r2SCAN+rVV10 gives the etch step *In + *OH + HF(g) + H2O(g) → *In-F + H2O(g) + H2O(g) (HF turning OH into H2O, with H2O as the proton's relay, with its F going to In) on amorphous InGaZnO4 with 6.9 OH per nm² (1.16 nm² cell) (remark: one patch of a glass that a learned potential made; the saddle covers only a later part of the step; the surface is metastable, as it has a lower form) a r(In-F) at the TS, bond formed of 2.85 Å, a O-H distance at the transition state (a bond that the reaction forms, shorter of two) of 1.00 Å, a O-H distance at the transition state (a bond that the reaction forms, longer of two) of 1.01 Å, an interatomic F-H distance in the activated complex (bond cleaved by the reaction) of 1.47 Å, an interatomic O-H distance in the activated complex (bond cleaved by the reaction) of 1.68 Å and an interatomic O-In distance in the activated complex (bond cleaved by the reaction) of 2.23 Å.